{"formula": "(100)-oriented CsRbPdSe2 surface", "sg": "Imm2", "case": "11.5 Å film", "xc": "HISS", "remark": "doubtful: it includes the strain energy of another functional's geometry", "surface energy [J/m²]": 0.62}
{"formula": "(10-10)-oriented Rh3Sn surface", "sg": "P6_3/mmc", "case": "4.8 Å film", "xc": "MACE-MPA-0 (machine-learned potential)", "surface energy [J/m²]": 1.37}
{"formula": "(11-20)-oriented SrZnSi surface", "sg": "P6_3/mmc", "case": "8.5 Å film", "xc": "optB86b-vdW", "remark": "doubtful: it includes the strain energy of another functional's geometry", "surface energy [J/m²]": 1.09}
{"formula": "(010)-oriented SrBiO2Cl surface", "sg": "P2_1/m", "case": "4.2 Å film", "xc": "HSEsol", "remark": "doubtful: it includes the strain energy of another functional's geometry", "surface energy [J/m²]": 0.46}
{"formula": "Mg2NiSi", "sg": "P63/mmc", "case": "(10-10) surface, 10.6 Å film", "xc": "PET-OMat-S (machine-learned potential)", "surface energy [J/m²]": 1.41}
{"formula": "(101)-oriented Y5Pd4In surface", "sg": "P4/mmm", "case": "13.7 Å film", "xc": "HSE06 hybrid DFT", "remark": "doubtful: it includes the strain energy of another functional's geometry", "surface energy [J/m²]": 1.36}
{"formula": "(110)-oriented La4YSe5 surface", "sg": "I4/mmm", "case": "11.9 Å film", "xc": "PET-OMAD-S (machine-learned potential)", "surface energy [J/m²]": 0.45}
{"formula": "(100)-oriented FrAuI2Cl surface", "sg": "I4/mmm", "case": "16.2 Å film", "xc": "DFT (PBEsol)", "surface energy [J/m²]": 0.13}